DFT results

Within GGA-PBE, the (10-10) surface of Sc<sub>2</sub>InN<sub>3</sub> in P-3m1 (8.4-Å-thick slab) is found to have an electron affinity of 3.09 eV. The (110) surface of SnSiO<sub>4</sub> in I4<sub>1</sub>/amd (9.3-Å-thick slab) was studied in MACE-MPA-0 (machine-learned potential), where its surface energy equals 0.96 J/m². Bi substituting for Mn in MnAl2O4 spinel in Fd-3m (1 in 8) was studied in r²SCAN, where its lattice constant a equals 8.258 Å, its mean distance from the doped site to its 4 nearest neighbours equals 2.203 Å and its change in volume per atom equals 2.538 %. Within r²SCAN, the (100) surface of RbAuI3 in C2/m (11.7 Å film) is found to have an electron affinity of 4.48 eV. Within GGA-PBE, Ag<sub>4</sub>Al<sub>3</sub>InTe<sub>8</sub> in C2 is found to have an energy of formation of -0.34 eV per atom. Cd substituting for In (site 2 of 3) in In3GaP3As in Cm (1 in 12) was studied in PBEsol+D3 (remark: doubtful: it includes the strain energy of another functional's geometry), where its substitution energy equals 0.72 eV. Sc<sub>2</sub>AlN<sub>3</sub> in I4/mmm was studied in DFT-LDA (remark: doubtful: the gap is so narrow that the bands may be crossed or inverted), where its computed band gap equals 0.13 eV. Within GGA-PBEsol, the (010) surface of SnGe<sub>2</sub>C<sub>3</sub> in Imm2 (5.0 Å film with H-terminated surfaces) is found to have a distance between the film's outermost nuclei other than H of 3.452 Å and a shortest distance between two atoms other than H of 1.957 Å.